Computed values

## Ti4GeB4N (P-6m2)
DFT (r2SCAN) results
phonon-limited resistivity at 300 K: 63.1 μΩ cm